First-principles data

| Crystal | Symmetry | System | Method | Remark | Result |
|---|---|---|---|---|---|
| AlN(0001) slab with three F adatoms per four first-layer Al atoms | - | surface Al atom (bonded to 3 N, and to N of the adsorbate; 1.6 Å below the adsorbate-free surface's top heavy atom) beside intact adsorbed SiMe3(NMe2), coverage 1.00 per nm² | HSE06 ΔSCF on r2SCAN+rVV10 geometries | its lab check passed, but had no case like this; the slab has an unscreened polarization field; the slab's own field lowers the top's lines by roughly 0.55 eV against the substrate's; its calibration, in a metal, may not carry over; a bond of the surface opens | Al 2p3/2 binding energy (referenced to the vacuum level of the adsorbate-free surface, calibrated to one measured line) 80.45 eV |
| gas-phase oxidative addition MoHCp(CO)2 + CH4 → MoH2(CH3)Cp(CO)2 | - | - | PBE0-D3(BJ)//ωB97X-D3(BJ) | the same calculation in ωB97M-V missed its lab check on activation energies | enthalpic barrier at 298 K from infinitely separated reactants along the singlet reaction path -0.7 kJ/mol |
| the reaction Si2Cl6* → SiCl2SiCl3* + Cl* on Ni/Si-terminated NiSi(111) precovered with 0.6 iPr-dad per nm² | - | 1.54 nm² cell, iPr-dad: 1,4-diisopropyl-1,4-diazabutadiene | rev-vdW-DF2 | this method missed its lab check on clean surfaces' barriers; the clean surface's cell may differ in width | TS energy shift, covered minus clean surface, gas-referenced 0.02 eV |
| cubic niobium monocarbide | Fm-3m | C-site Si | RPBE on r2SCAN geometries | not checked against measurements; the ideal crystal is unstable in this method | solution energy of Si relative to bulk Si and diamond 3.09 eV |
| Sn diffusion along the coincidence interface between Mo (110) and the Ti-terminated (111) face of TiN | - | matched at 14:13 surface cells, rotated by 0.8°, TiN strained by 0.2% and -2.7% | DFT-r2SCAN | this method missed its lab check; an idealized interface | Q along [-111] (formation + migration) 4.04 eV; Q along [1-12] (formation + migration) 4.04 eV; activation energy difference relative to bulk diffusion, along the easiest direction -0.12 eV; segregation-corrected activation energy difference, Qgb + E_seg − Q_bulk (easiest direction) -0.87 eV |
| cubic yttria | Ia-3 | Y-site Zn, on the Y site with 6 O neighbours at a mean 2.28 Å, net spin 1 μB at charge 0 and 0 μB at charge -1 | HISS | the same atoms are lower as another defect; the host also self-traps holes; from an extrapolated curve; such barriers missed their lab check, and real ones can be far lower | height of the crossing point above the initial-state minimum in the configuration coordinate diagram, hole capture at q = -1 0.03 eV |
| non-crystalline In-Ga oxide of metal composition In:Ga = 3:1 | - | 11 O atoms (those within 4 Å of the defect) at interstitial H (charge -1; as H on metal; nearest metals Ga at 1.7 Å, In at 2.0 Å, Ga at 2.6 Å, In at 3.6 Å and Ga at 3.7 Å) | DFT-r2SCAN | not checked against measurements; a learned potential made the glass; usually not the lowest form at this charge; without the cell's charged background, about 0.2 eV higher per unit of positive charge | mean O 1s binding energy shift in the initial-state approximation, relative to the same atoms without the defect -0.13 eV |
| alpha-aluminum oxide | - | interstitial Ta atom, charge 0, spin 1/2, about C1 symmetry, nucleus: Al with 5 O at 1.84 to 2.09 Å, 2.58 Å from the atom with the most spin | PBEsol on HSE06 geometries | the isotropic part lacks core polarization | a_iso(²⁷Al) -63.6 MHz; axial part b of the aluminum-27 hyperfine interaction (A∥ = A_iso + 2b) -1.03 MHz |